{"formula": "monoclinic NiZrSi", "sg": "C2/m, No. 12", "xc": "LDA", "remark": "doubtful: it includes the strain energy of another functional's geometry", "formation energy [eV atom⁻¹]": -0.88}
{"formula": "monoclinic scandium sesquiselenide", "sg": "P21/m, No. 11", "xc": "PBEsol", "formation energy [eV atom⁻¹]": -1.68}
{"formula": "orthorhombic plumbous oxide", "sg": "Pnma, No. 62", "xc": "r2SCAN+rVV10", "cell length a [Å]": 12.05, "unit cell dimension b [Å]": 3.494, "c-axis length [Å]": 3.566, "ρ [g/cm³]": 9.870, "mean nearest-neighbor separation [Å]": 2.218, "shortest O–neighbor distance in the first coordination shell [Å]": 2.218, "measured": "PbO (phase not stated): density 9.14 g/cm³ (298 K)"}
{"formula": "tetragonal AgMn3As", "sg": "P-4m2, No. 115", "xc": "MS1", "DOS near E_F (about ±0.4 eV) [states/eV per atom]": 0.562, "maximum local spin moment [μ_B]": 4.094}